r²SCAN run on TaN in I41md finished: vibrational free energy (50 K) = 70 meV/atom, vibrational free energy (100 K) = 69 meV/atom, vibrational free energy (200 K) = 62 meV/atom, vibrational free energy (298 K) = 48 meV/atom, vibrational free energy (600 K) = -31 meV/atom, vibrational free energy (1000 K) = -191 meV/atom
r²SCAN run on CaB6O10 in P21/c finished: vibrational free energy (50 K) = 125 meV/atom, vibrational free energy (100 K) = 124 meV/atom, vibrational free energy (200 K) = 119 meV/atom, vibrational free energy (298 K) = 110 meV/atom, vibrational free energy (600 K) = 55 meV/atom, vibrational free energy (1000 K) = -63 meV/atom
r²SCAN run on rhombohedral Zn2AlCr3S8 in R-3m finished: vibrational free energy (50 K) = 47 meV/atom, vibrational free energy (100 K) = 45 meV/atom, vibrational free energy (200 K) = 34 meV/atom, vibrational free energy (298 K) = 14 meV/atom, vibrational free energy (600 K) = -88 meV/atom, vibrational free energy (1000 K) = -282 meV/atom
r²SCAN+U run on cubic SrCu3Mn4O12 in Im-3 finished: vibrational free energy (50 K) = 70 meV/atom, vibrational free energy (100 K) = 69 meV/atom, vibrational free energy (200 K) = 63 meV/atom, vibrational free energy (298 K) = 50 meV/atom, vibrational free energy (600 K) = -27 meV/atom, vibrational free energy (1000 K) = -183 meV/atom
r²SCAN+U run on trigonal NiPdV2O8 in P-3m1 finished: vibrational free energy (50 K) = 75 meV/atom, vibrational free energy (100 K) = 74 meV/atom, vibrational free energy (200 K) = 66 meV/atom, vibrational free energy (298 K) = 51 meV/atom, vibrational free energy (600 K) = -29 meV/atom, vibrational free energy (1000 K) = -189 meV/atom
r²SCAN run on cubic TiFeIrGa in F-43m finished: vibrational free energy (50 K) = 38 meV/atom, vibrational free energy (100 K) = 36 meV/atom, vibrational free energy (200 K) = 22 meV/atom, vibrational free energy (298 K) = -2 meV/atom, vibrational free energy (600 K) = -117 meV/atom, vibrational free energy (1000 K) = -329 meV/atom
r²SCAN run on L-Mg2NF finished: vibrational free energy (50 K) = 66 meV/atom, vibrational free energy (100 K) = 65 meV/atom, vibrational free energy (200 K) = 58 meV/atom, vibrational free energy (298 K) = 44 meV/atom, vibrational free energy (600 K) = -36 meV/atom, vibrational free energy (1000 K) = -199 meV/atom
r²SCAN run on Cu2HgSiS4 in Pmn21 finished: vibrational free energy (50 K) = 40 meV/atom, vibrational free energy (100 K) = 35 meV/atom, vibrational free energy (200 K) = 17 meV/atom, vibrational free energy (298 K) = -11 meV/atom, vibrational free energy (600 K) = -139 meV/atom, vibrational free energy (1000 K) = -366 meV/atom
r²SCAN run on apatite-type Sr5V3O12Br finished: vibrational free energy (50 K) = 61 meV/atom, vibrational free energy (100 K) = 59 meV/atom, vibrational free energy (200 K) = 45 meV/atom, vibrational free energy (298 K) = 23 meV/atom, vibrational free energy (600 K) = -81 meV/atom, vibrational free energy (1000 K) = -274 meV/atom
r²SCAN+rVV10 run on rhombohedral YbOCl in R-3m finished: vibrational free energy (50 K) = 47 meV/atom, vibrational free energy (100 K) = 45 meV/atom, vibrational free energy (200 K) = 31 meV/atom, vibrational free energy (298 K) = 8 meV/atom, vibrational free energy (600 K) = -101 meV/atom, vibrational free energy (1000 K) = -304 meV/atom
r²SCAN run on AlNbO4 in Pbcn finished: vibrational free energy (50 K) = 80 meV/atom, vibrational free energy (100 K) = 79 meV/atom, vibrational free energy (200 K) = 74 meV/atom, vibrational free energy (298 K) = 63 meV/atom, vibrational free energy (600 K) = -5 meV/atom, vibrational free energy (1000 K) = -149 meV/atom
r²SCAN run on rhombohedral AgCoS2 in R-3m finished: vibrational free energy (50 K) = 45 meV/atom, vibrational free energy (100 K) = 41 meV/atom, vibrational free energy (200 K) = 25 meV/atom, vibrational free energy (298 K) = 1 meV/atom, vibrational free energy (600 K) = -115 meV/atom, vibrational free energy (1000 K) = -327 meV/atom